First-principles data

Calculations on Hg5Mg2S7 (R3m) (applied [0001]–[1-100] shear of +1.5%) with r²SCAN (remark: without LO-TO splitting) yield a highest-frequency Γ mode without LO–TO splitting of 376 cm⁻¹.

Calculations on ScSr2SbO6 (I4/m) with HSE yield a theoretical lowest direct band-gap energy E_dir of 5.654 eV.